DFT results

CuBSe2 (110) with a Cr2AlC (0001) overlayer | r2SCAN+rVV10 with HSE06 band edges (remark: this method failed a lab check: a barrier's change between two metals on one substrate) | n-SBH: 1.32 eV | p-SBH: 1.03 eV